With r²SCAN+rVV10, we obtain for the InGaSb$_2$ (100) [zincblende (110)]/AgInTe$_2$ (110) heterojunction (remark: not checked against measurements) a valence offset (film less substrate) of 0.39 eV and a conduction offset (film less substrate) of -0.14 eV.
With r²SCAN+rVV10, we obtain for a Rh (111)/rhombohedral MoS$_2$ (0001) stack (remark: this method failed a lab check: work of separation) a work of separation of 1.61 J/m².
With r²SCAN+rVV10, we obtain for Fm-3m HfC(100) on R-3 CaPdF6(11-20) a shortest distance across of 1.98 Å and an interface dipole of -2.60 eV.
With r²SCAN+rVV10, we obtain for a polar orthorhombic ZrO$_2$ (110)/BaSnO$_3$ (110) stack a work of separation of 2.14 J/m², a shortest distance across of 2.00 Å and an interface dipole of -0.59 eV.
With r²SCAN, we obtain for Y3Ir on amorphous Al2O3 (remark: a learned potential made the glass; this method failed a lab check: effective work function on HfO₂) an effective work function of 3.416 eV.
Calculations on the Ru (0001)/YPO$_4$ (100) (zircon structure) interface with r²SCAN+rVV10 with HSE06 band edges yield an electron barrier of 3.88 eV.
Calculations on Sc$_3$Si$_5$/Si (001), with segregated P with r²SCAN with HSE06 band edges (remark: this method failed its lab check) yield an electron barrier of 0.03 eV and a hole barrier of 1.09 eV.
Calculations on the Ta (110)/LaAlO$_3$ (10$\bar{1}$0) (rhombohedral perovskite structure) interface with r²SCAN+rVV10 with HSE06 band edges (remark: the interface didn't stay intact) yield an electron barrier of 1.36 eV.
With r²SCAN, we obtain for Ta3Tl on amorphous SiO2 (remark: a learned potential made the glass) an effective work function of 3.982 eV, a work function of the parted electrode of 4.159 eV and a unrelaxed work of separation of 0.643 J/m².
With r²SCAN, we obtain for CuAl2 on c-BN(001) an interface energy of 2.36 J/m².
With r²SCAN+rVV10, we obtain for a Si (100)/SnO (001) stack a work of separation of 1.42 J/m², a shortest distance across of 2.57 Å and an interface dipole of 0.93 eV.
With r²SCAN with HSE06 band edges, we obtain for CaSi$_2$/AlGaN$_2$ (10$\bar{1}$0) (remark: this method failed its lab check) an electron barrier of 1.36 eV and a hole barrier of 2.82 eV.
Calculations on the W (110)/In$_2$O$_3$ (0001) (corundum structure) interface with r²SCAN+rVV10 (remark: this method failed a lab check: a work of adhesion's change between two substrates) yield a work of separation of 2.21 J/m², a work of adhesion (at most twice the metal's surface energy) of 2.21 J/m² and a contact angle of 116 degrees.
Calculations on a Si (110)/InGaP$_2$ (112) [zincblende (110)] stack, coincidence cell 2 with r²SCAN+rVV10 yield a work of separation of 2.48 J/m², a shortest distance across of 2.28 Å and an interface dipole of 0.26 eV.
Calculations on a-Hf$_{0.8}$Al$_{0.2}$O$_{1.9}$/InP with r²SCAN (remark: a learned potential made the glass; this method failed its lab check) yield an insulator density of 7.823 g/cm³ and an insulator's optical permittivity of 3.777.
Calculations on Nb$_3$Ga$_2$/ZnTe (110) with r²SCAN yield an interface energy of 1.27 J/m².